Simulation summary

Within r²SCAN, the asymmetric 54° (-10 -3 -1)/(9 4 -3) GB in θ-phase CuAl2 is found to have a site-to-nucleus distance of the largest interstitial site of 2.17 angstrom.
Within r²SCAN, a Zn atom (bonded to 4 O; 3.48 Å from the defect) at an O vacancy (charge 0; the missing O was bonded to 3 Ga; nearest metals Ga at 1.5 Å, Ga at 1.7 Å, Ga at 2.7 Å, Zn at 3.1 Å and Zn at 3.2 Å) in amorphous gallium zinc oxide with an atomic Ga:Zn ratio of 1:1 (remark: such values missed their lab check; a learned potential made the glass; the sign means little, as η is near 1) is found to have a C_Q (e²qQ/h) of ⁶⁷Zn of 14.2 MHz and an electric field gradient asymmetry parameter of 0.95.
H_i–O_i in zinc-blende Si0.5Ge0.5 (an ordered alloy, charge -1, atom: Si with 1 H at 1.59 Å, 1 O at 1.64 Å and 3 Ge at 2.36 to 2.58 Å, 1.6 Å from the defect) was studied in HSE06 ΔSCF on r²SCAN geometries (remark: such values missed their lab check; one k-point can split like atoms by about 0.3 eV; the frozen core may make Si's shifts 10 to 20% too large; it gave Si-H's shift the wrong sign), where its Si 2p core-level binding energy shift from the defect-free crystal equals -0.20 eV.
Within transition-state theory on optB88-vdW//r²SCAN+rVV10, the reaction MoF6 → MoF5* + F* at a full inhibitor layer of bis(dimethylamino)dimethylsilane (bound by SiMe2(NMe2)2 → SiC4H12N* + C2H6N*; 1.1 per nm²) on bare TiN(100) (1.78 nm² cell, gas at 10 Pa) (remark: not checked against measurements; from a constrained structure, not a true saddle; its electronic state is in doubt; with estimated vibrations) is found to have a log₁₀ of the net reaction rate per surface site (s⁻¹) at 250 °C, side reactions ignored of 4.2, a log₁₀ of the net reaction rate per surface site (s⁻¹) at 400 °C, side reactions ignored of 4.1 and a log₁₀ of the net reaction rate per surface site (s⁻¹) at 550 °C, side reactions ignored of 4.1.